{"formula": "Sr3Zn6Sn3PbGe2", "sg": "Fmm2", "xc": "DFT-PBEsol", "formation energy per atom [eV/atom]": -0.32}
{"formula": "Pd2GeSi", "sg": "P21", "xc": "LAK", "remark": "doubtful: it includes the strain energy of another functional's geometry", "formation energy per atom [eV/atom]": -0.17}
{"formula": "IrCuS4", "sg": "Cmmm", "xc": "N12", "formation energy per atom [eV/atom]": 0.15}
{"formula": "SnPd2SbBi2", "sg": "Cm", "xc": "DFT-PBEsol", "formation energy per atom [eV/atom]": -0.30}
{"formula": "Hf2Ti2BiSb", "sg": "I4mm", "xc": "DFT-HSE06", "remark": "doubtful: it includes the strain energy of another functional's geometry", "formation energy per atom [eV/atom]": -0.42}
{"formula": "AuCu3-type ScPd3", "xc": "DFT-PBEsol", "formation energy per atom [eV/atom]": -0.85}
{"formula": "C9F5N", "sg": "P-1", "xc": "rVV10", "formation energy per atom [eV/atom]": -0.34}
{"formula": "Nb2Co4Si3", "sg": "P-3m1", "xc": "SevenNet-l3i5 (machine-learned potential)", "remark": "doubtful: it relaxed to a cell whose proportions differ from the given one's by over 8%", "formation energy per atom [eV/atom]": -0.36}
{"formula": "AsS", "sg": "C2/c", "xc": "r2SCAN+D3(BJ)", "formation energy per atom [eV/atom]": -0.20, "experimental value": "formation enthalpy -31 kJ/mol, or -0.161 eV/atom (β, 298.15 K)"}
{"formula": "In5Ga3Se8", "sg": "P3m1", "xc": "r2SCAN+D3(BJ)", "formation energy per atom [eV/atom]": -0.65}
{"formula": "Ba4Ir4Ga2SiGe", "sg": "I4mm", "xc": "PET-OMat-S (machine-learned potential)", "formation energy per atom [eV/atom]": -0.55}
{"formula": "WGaCl6", "sg": "F-43m", "xc": "DFT-PBEsol", "formation energy per atom [eV/atom]": -0.83}
{"formula": "WC", "sg": "P6_3/mmc", "xc": "BLYP", "formation energy per atom [eV/atom]": 0.00, "experimental value": "WC (α, P-6m2): formation enthalpy -9.67 kcal/mol, or -0.21 eV/atom (298.15 K)"}
{"formula": "Al3Se2S", "sg": "Immm", "xc": "PET-MAD-S 1.6 (machine-learned potential)", "formation energy per atom [eV/atom]": -0.55}
{"formula": "TaSn2S2Se4", "sg": "C2/m", "xc": "r2SCAN+rVV10", "formation energy per atom [eV/atom]": -0.61}
{"formula": "Ti7Sn", "sg": "I4/mmm", "xc": "MACE-MPA-0 (machine-learned potential)", "formation energy per atom [eV/atom]": -0.10}